Formula & Space group & System & Method & Result \\
\hline
monoclinic As3BeCdSbSn2 & Cm, #8 & biaxially strained by -3.6% in the (001) plane, cell otherwise fixed & SevenNet-0 (machine-learned potential) & lowest Γ-point phonon frequency excluding acoustic modes (imaginary reported as negative) 35.15 cm-1 \\
K2InCl5 & C2 & on the lattice of K2InBr5 & PBEsol & lowest Γ-point phonon frequency excluding acoustic modes (imaginary reported as negative) 36.09 cm-1 \\
tetragonal Al2CuLiSe4 & I-4, #82 & - & PET-MAD-S 1.6 (machine-learned potential) & lowest Γ-point phonon frequency excluding acoustic modes (imaginary reported as negative) 68.06 cm-1 \\
triclinic Cl2GaI & P-1, #2 & 1 GPa & r2SCAN+D3(BJ) & lowest Γ-point phonon frequency excluding acoustic modes (imaginary reported as negative) 40.41 cm-1 \\
hexagonal C2GaInSc4 & P-6m2, #187 & - & PBEsol & lowest Γ-point phonon frequency excluding acoustic modes (imaginary reported as negative) 59.31 cm-1 \\
cubic GeMnRhTi & F-43m, #216 & - & LDA & lowest Γ-point phonon frequency excluding acoustic modes (imaginary reported as negative) 229.8 cm-1 \\
rutile SnO2 & P42/mnm & -3% uniaxial strain along [001], other dimensions held & r²SCAN & lowest Γ-point phonon frequency excluding acoustic modes (imaginary reported as negative) 89.69 cm-1 \\
tetragonal Cu3Mg2Sc & P4/mmm, #123 & - & r²SCAN & lowest Γ-point phonon frequency excluding acoustic modes (imaginary reported as negative) 100.8 cm-1 \\
tetragonal Ru5Si4Ta & P4/mmm, #123 & 2 GPa & PBEsol & lowest Γ-point phonon frequency excluding acoustic modes (imaginary reported as negative) 43.47 cm-1 \\
orthorhombic CuNiSr2 & Amm2, #38 & - & PBEsol & lowest Γ-point phonon frequency excluding acoustic modes (imaginary reported as negative) 91.99 cm-1; electron-phonon mass enhancement parameter λ 0.192; mean free path le of conduction electrons at 300 K 11.95 nm \\
monoclinic O8Ta2W & Cm, #8 & +2.25% (001) biaxial strain & SevenNet-0 (machine-learned potential) & lowest Γ-point phonon frequency excluding acoustic modes (imaginary reported as negative) -207.9 cm-1 \\
tetragonal CaCoSn & P4/nmm, #129 & - & HISS & lowest Γ-point phonon frequency excluding acoustic modes (imaginary reported as negative) 84.35 cm-1 \\
hexagonal AgCu3Ni2 & P6/mmm, #191 & - & PBEsol & lowest Γ-point phonon frequency excluding acoustic modes (imaginary reported as negative) -92.92 cm-1 \\
orthorhombic Ca2SnO4 (calcium orthostannate) & Pbam, #55 & 3 GPa & r²SCAN & lowest Γ-point phonon frequency excluding acoustic modes (imaginary reported as negative) 109.3 cm-1; ⟨ε∞⟩ 3.659; orientationally averaged refractive index in the long-wavelength limit 1.913 \\
4H-germanium & P63/mmc, #194 & +3.6% (11-20) biaxial strain & GFN1-xTB (tight binding) & lowest Γ-point phonon frequency excluding acoustic modes (imaginary reported as negative) 42.74 cm-1 \\
cubic Li3Zn & Pm-3m, #221 & - & PBEsol & lowest Γ-point phonon frequency excluding acoustic modes (imaginary reported as negative) 183.8 cm-1 \\